Simulation summary

1. Ba3BiO [Pm-3m]: r2SCAN+rVV10 bulk elastic modulus 43 GPa
2. cubic perovskite BaNbO3: r²SCAN bulk elastic modulus 185 GPa
3. PuWO6 [R-3]: r2SCAN+U bulk elastic modulus 33 GPa
4. MgNiO2 [R-3m]: r2SCAN+U+rVV10 bulk elastic modulus 193 GPa